{"compound": "K2PbCl6", "space_group": "#164", "method": "HISS+SOC", "remark": "without LO-TO splitting", "highest-frequency Γ mode without LO–TO splitting [cm⁻¹]": 301}